DFT results

Within PBE+D2, Co6GeSi5 (space group Pmm2) (-2.25% uniaxial strain along [001]) is found to have a magnetic moment of 0.22 μB per atom.